{"formula": "P21/c ZrO₂", "case": "lattice-matched to the polar phase's (111) plane under +1% biaxial strain, in its own preferred orientation by energy", "xc": "DFT-r2SCAN", "remark": "not checked against measurements", "pseudocubic lattice parameter, shortest axis [Å]": 4.964, "second-longest pseudocubic lattice parameter [Å]": 5.121, "longest pseudocubic lattice parameter [Å]": 5.330}
{"formula": "antipolar Pbca-HfO₂ with 12.5% of the host cations replaced by yttrium and 3.12% of the oxygen sites left vacant to compensate", "case": "cell and ions relaxed to zero stress, single Hf₂₈Y₄O₆₂ SQS cell", "xc": "DFT-PBEsol", "pseudocubic lattice parameter, shortest axis [Å]": 5.040, "second-longest pseudocubic lattice parameter [Å]": 5.106, "longest pseudocubic lattice parameter [Å]": 5.238}
{"formula": "Y/V co-substituted ZrO₂ (monoclinic, P21/c) with cation fractions of 3.12% and 3.12%, respectively", "case": "cell and ions relaxed to zero stress, single Zr₃₀YVO₆₄ SQS cell", "xc": "DFT-PBEsol", "remark": "not checked against measurements", "pseudocubic lattice parameter, shortest axis [Å]": 5.130, "second-longest pseudocubic lattice parameter [Å]": 5.198, "longest pseudocubic lattice parameter [Å]": 5.315}
{"formula": "antipolar orthorhombic Pbca HfO₂", "case": "lattice-matched to the polar phase's (001) plane under -3% biaxial strain, in its own preferred orientation by energy", "xc": "r2SCAN+rVV10", "remark": "not checked against measurements", "pseudocubic lattice parameter, shortest axis [Å]": 4.868, "second-longest pseudocubic lattice parameter [Å]": 5.074, "longest pseudocubic lattice parameter [Å]": 5.261}